Computed values

formula, symmetry, case, method, nuclear quadrupole coupling constant (NQCC) of gallium-69 [MHz], asymmetry of the EFG tensor, N↑ − N↓ in the atom's Voronoi cell [electrons], site-projected net spin of s character (PAW sphere) [electrons], net p-electron spin within the atom's projector augmented-wave sphere [electrons]
wurtzite GaN, P6₃mc, "As(N)-Mn(Ga) complex, charge +1, spin 3/2, about Cs symmetry, nucleus: Ga with 4 N at 1.94 to 1.99 Å, 3.19 Å from the atom with the most spin, mean of 2 alike", hybrid DFT (HSE06), 11.7, 0.39, 0.003, 0.002, 0.001